r²SCAN gives Cd4TeS3 [P-43m] (remark: doubtful: it includes the strain energy of another functional's geometry) a mixing energy relative to CdTe and CdS in the F$\bar{4}$3m structure of 31.42 meV/atom.